Simulation summary

Task: estimate the r²SCAN ΔSCF result for a Ga atom (neighbours O at 1.76, 1.83 and 1.92 Å; H at 1.67 Å; nearest metal Ga at 3.07 Å; 1.67 Å from the defect) at an O vacancy holding one H (charge +1; as H on metal; the missing O was bonded to 1 In and 2 Ga; nearest metals Ga at 1.6 Å, Ga at 2.0 Å, In at 2.5 Å, Ga at 3.3 Å and Ga at 3.6 Å) in In-Ga-O in the amorphous phase (In:Ga at. ratio 1:5) (remark: not checked against measurements; a learned potential made the glass; without the cell's charged background, about 0.2 eV higher per unit of positive charge).
Answer: Ga 2p binding energy relative to the average for gallium in the defect-free film -0.13 eV

Task: estimate the HSE06 (relaxed in HSE06) result for H_i in a-In-Ga-Zn-O (In:Ga:Zn = 1:4:1) (realization no. 5 of the 174-atom cell, electron chemical potential at the CBM, atomic reference ½H₂) (remark: a learned potential made the glass; the activation energy is too high, to judge by measurements).
Answer: combined formation (lowest) and long-range migration energy, E_f + Eb, in the +1 charge state 0.60 eV

Task: estimate the PBEsol on HSE06 geometries result for selenium on a lattice site neighboring tellurium on a lattice site in diamond cubic Si (Fd3̄m) (charge +1, spin 1/2, about C3v symmetry, nucleus: Si with 4 Si at 2.35 to 2.36 Å, 3.68 Å from the atom with the most spin, mean of 6 alike) (remark: probably depends on the cell's size; sensitive to the k-mesh).
Answer: local spin population from Voronoi analysis 0.011 electrons

Task: estimate the r²SCAN molecular dynamics result for the recoil ejection of O from the surface of initially bare cubic TaN(100), then modified (added O: 5.2 per nm²) (PKA: outermost O with 2 O–Ta bonds to the surface, E_PKA = 8.864 eV, direction: outward normal, cell: 0.77 nm², temperature: 0 K, one trajectory).
Answer: maximum restoring force on the O atom 5.58 eV/Å, outward normal displacement of O at peak force 0.80 Å, polar emission angle as the O comes clear of the surface 28 degrees, parallel kinetic energy E∥ of O on clearing the surface 0.19 eV, kinetic energy Ek of the slab as the oxygen atom comes free of the surface 0.27 eV and Δr_max of the slab atoms as the ejected O comes clear 0.19 Å

Task: estimate the r²SCAN with HSE06 band edges result for substitutional antimony on the arsenic site in luzonite-type Ga₀.₇₅Al₀.₂₅As (ordered alloy, chemical potentials referenced to the elemental phases) (remark: not checked against measurements).
Answer: formation energy (EF = Eg/2) 0.75 eV and most stable charge state with the Fermi level at midgap 0.00 e

Q: What does r²SCAN+rVV10 give for a surface Co atom (bonded to H and 9 Co; level with the adsorbate-free surface's top heavy atom; one of 2 alike) beside the adsorbed product of the step GeH4 → GeH3* + H* on clean Co(0001) (at a coverage of 1.19/nm²) (remark: the product may have lower forms)?
A: The Co-H bond distance is 1.74 Å, the d_min(Co–Co) is 2.41 Å and the d_max(Co–Co) is 2.47 Å.

Task: estimate the PBEsol result for randomly placed Cl atoms on Mo sites in Mo (Im3̄m) (N_defects/N_sites = 6.0/100).
Answer: g(EF), electronic density of states per atom at the Fermi level 0.62 states/(eV atom)

Task: estimate the r²SCAN on r²SCAN+rVV10 geometries result for one He atom in a-La₂O₃ (lowest-energy site in one cell, centered 2.62 Å from the nearest atom of the pristine glass, shortest contact He–O 2.68 Å) (remark: not checked against measurements; a learned potential made the glass).
Answer: dissolution energy (referenced to the free gas, negative if favorable) 0.22 eV

Q: What does HSE06 give for substitutional sodium on the magnesium site neighboring interstitial hydrogen in magnesium oxide (MgO) (Fm3̄m) (charge -1, spin 1/2, about C3v symmetry, nucleus: O with 1 H at 2.00 Å and 6 Mg at 2.05 to 2.19 Å, 2.0 Å from the atom with the most spin) (remark: this charge is never the stable one)?
A: The ¹⁷O isotropic hyperfine coupling constant is -74.5 MHz, the ¹⁷O anisotropic HFCC A_aniso (A∥ = A_iso + 2A_aniso) is -16.4 MHz, the nuclear quadrupole coupling constant of ¹⁷O is -0.04 MHz, the local spin population from Voronoi analysis is 0.096 electrons, the net s-electron spin within the atom's projector augmented-wave sphere is 0.009 electrons and the spin-up minus spin-down p occupation in the atom's PAW sphere is 0.080 electrons.

Q: What does HISS give for a vacancy on the zinc sublattice neighboring interstitial hydrogen in wurtzite ZnO (P6₃mc) (M_tot = 2 μ_B at q = +1, M_tot = 1 μ_B at q = 0) (remark: such values missed their lab check)?
A: The full width at half maximum of the emission band at 0 K for electron capture at charge +1 is 0.47 eV.

Task: estimate the r²SCAN ΔSCF on r²SCAN+rVV10 geometries result for a Cl atom (bonded to 2 F, and to O of the surface) of intact adsorbed ClF3 on monoclinic ZrO₂(1̄11) hydroxylated to 4.5 bridged OH groups/nm² (at a coverage of 0.75/nm²) (remark: its lab check passed, but had no case like this; at best metastable, as a reacted form is lower; less sure, as electrons probably drifted into a level that the hole pulls down).
Answer: Cl 2p3/2 BE (vs. E_vac of the adsorbate-free surface, one-point calibration to experiment) 208.11 eV

Task: estimate the ωB97X-D3(BJ) result for gaseous Sn(OEt)4 (name: tetraethoxotin).
Answer: ZPE 7.698 eV